Calculated properties

Formula & Space group & System & Functional & Remark & Result \\
\hline
InGaZnO4 & No. 10 & W dopant on an In site neighboring the In vacancy (W_In–V_In), Ga and Zn ordered in rows, charge 0, on the In site with 6 O at 2.15 to 2.21 Å and the In site with 6 O at 2.17 to 2.23 Å, atom: O with 1 W at 1.83 Å, 1 Ga at 2.07 Å and 1 In at 2.43 Å, 1.8 Å from the defect & PBEsol ΔSCF on r²SCAN geometries & such values missed their lab check & O 1s core-level shift relative to the same site in the perfect crystal 0.76 eV; O 1s core-level binding energy shift relative to the average over O sites in the perfect crystal 0.63 eV \\
quartz (SiO2) & No. 154 & B interstitial (B_i), charge +1, atom: O with 1 B at 1.31 Å and 1 Si at 1.63 Å, part of the defect & PBEsol ΔSCF on r²SCAN geometries & such values missed their lab check & change in oxygen 1s binding energy from its perfect-crystal value 1.48 eV \\